DFT results

With HSE06 hybrid DFT, we obtain for a V_O defect in the vicinity of the interface between Al2O3 and the As-terminated (001) surface of GaAs (depth 2.5 Å into a-Al2O3 above interface 1, the upper GaAs(001) face with As termination, bonded to 3 Al) (remark: one site in one model; shallow levels aren't counted) a thermodynamically stable charge state for all Fermi levels in the GaAs gap of 0.00 e.
With HSE06 hybrid DFT, we obtain for the C_N–Si_N pair in β-trisilicon tetranitride (charge +1, spin 1/2, on the N site with 3 Si at a mean 1.73 Å and the N site with 3 Si at a mean 1.73 Å, about C1 symmetry, nucleus: C with 4 Si at 1.86 to 1.88 Å, part of the defect, 1.88 Å from the atom with the most spin) (remark: this charge is never the stable one) a carbon-13 contact hyperfine coupling of -4.00 MHz, an anisotropic ¹³C HFC A_aniso (A∥ = A_iso + 2A_aniso) of 0.89 MHz, a site spin magnetisation (Voronoi-cell integration) of 0.002 electrons, a PAW-sphere s spin population of the atom of -0.001 electrons and a p-orbital spin population in the atom's PAW sphere of -0.001 electrons.
With ωB97M-V//r2SCAN+rVV10, we obtain for the CF4 adsorption complex on an isolated two-dimensional WS2 single layer (molecular adsorption, coverage 0.72 nm⁻²) (remark: not checked against measurements) an adsorption energy (negative if bound) of -0.20 eV.
Calculations on an In atom (neighbours O at 2.06, 2.07, 2.16, 2.23 and 2.31 Å; nearest metal Zn at 3.20 Å; 3.67 Å from the defect) at an O vacancy (charge +2; the missing O was bonded to 2 In and 2 Zn; nearest metals Zn at 2.1 Å, Zn at 2.2 Å, In at 2.3 Å, In at 2.8 Å and In at 3.3 Å) in non-crystalline In-Zn oxide of metal composition In:Zn = 1:1 with r2SCAN meta-GGA (remark: such values missed their lab check, which had only other elements; a learned potential made the glass) yield a ¹¹⁵In C_Q of 241 MHz and an EFG asymmetry parameter η of 0.60.
Calculations on a 4-atom Mg cluster on monolayer MoTe2 (lowest form found, unreacted with the surface) with r2SCAN+rVV10 (remark: this method missed its lab check) yield an Eb/n relative to isolated adatoms (positive = attractive) of 0.40 eV, an E_f/atom, referenced to the bulk metal of 1.07 eV, a cluster binding energy per atom with respect to atoms in vacuum (> 0 if bound) of 0.75 eV and a fragmentation energy, N → 2 + 2 atoms, both fragments adsorbed of 0.84 eV.
Calculations on the reaction H2* + Cl* → HCl* + H* on Si-terminated CoSi2(111) precovered with 9.9 Cl per nm² (surface cell area 1.12 nm²) with r2SCAN+rVV10//rev-vdW-DF2 (remark: not checked against measurements; the surface itself rearranges; the layer rearranges into a lower form than its reference; the layer has a lower arrangement that the search missed; may include a further rebuilding of the surface) yield a ΔrE for separately adsorbed species of -0.21 eV.
With optB88-vdW//rev-vdW-DF2, we obtain for the reaction SiH2I2* → SiHI2* + H* on Si-terminated NiSi2(111) precovered with 5.2 CH2CHCH2 per nm² (1.15 nm² cell) (remark: the same calculation in rev-vdW-DF2 missed its lab check on clean surfaces' barriers; the surface itself rearranges; the layer has a lower arrangement that the search missed; the search may have missed a lower arrangement of the layer; the barrier may be too low, as DFT didn't follow the whole path) an Ea from the adsorbed reactant of 1.33 eV.
Calculations on a single interstitial Co atom in a-Al2SiO5 (-1 charge state, Fermi level at the middle of the gap, averaged over supercells using the most stable site in each) with HSE06 on r2SCAN geometries (remark: not checked against measurements; a learned potential made the glass) yield a solution energy referenced to the isolated Co atom of 0.18 eV.
Calculations on a bilayer of GaSe-type Ga2SeTe (Se-Ga-Ga-Te from the bottom) on SnSe2 midway between AbC AccA and AbC BaaB stacking (stacking listed bottom to top, anions in uppercase, layers strained to a common in-plane lattice constant) with optB86b-vdW (remark: not checked against measurements; rough, as the gap is nearly or fully closed) yield an electrostatic potential offset between vacuum plateaus (top minus bottom) of 507.3 mV.
Calculations on the reaction Y-O + H2 → Y-H + H-O of one molecule with one Y-O bond in amorphous Y2O3 network (2.28 Å bond (low-product choice), Y attacked with 6 O neighbours, leaving O with 4 Y neighbours at 89°, 100° and 134° to the bond) with r2SCAN+rVV10 (remark: this method missed its lab check on reaction energies; a learned potential made the glass; other bonds change too; the search is unsure in glasses with a metal; the attacked bond doesn't fully break) yield a ΔrG at 25 °C and gas partial pressures of 1 bar each of 0.41 eV, a ΔrG at 400 °C and gas partial pressures of 1 bar each of 0.91 eV and a ΔrG at 900 °C and gas partial pressures of 1 bar each of 1.57 eV.
Calculations on an O atom (bonded to 3 Ga; 3.32 Å from the defect) at an O vacancy (charge 0; the missing O was bonded to 3 Ga; nearest metals Ga at 1.5 Å, Ga at 1.7 Å, Ga at 2.4 Å, Ga at 3.1 Å and Ga at 3.4 Å) in non-crystalline Ga-Zn oxide of metal composition Ga:Zn = 5:1 with HSE06 on r2SCAN geometries (remark: such values missed their lab check; a learned potential made the glass) yield a ¹⁷O NMR quadrupolar coupling parameter C_Q of 6.94 MHz.
Calculations on subsurface sulfur occupying an interstitial position in Si-terminated Mo3Si(110) (1.5 × 10¹⁴ S atoms/cm², most stable position in the 2.15–4.3 Å depth range) with BEEF-vdW on rescaled rev-vdW-DF2 geometries (remark: the same calculation in rev-vdW-DF2 missed its lab check on pure metals; metastable, as a structure with a displaced host atom lies over 1 eV lower) yield an absorption energy (S referenced to gas-phase H2S − H2, negative = exothermic) of 4.45 eV and a ΔE relative to on-surface S of 6.14 eV.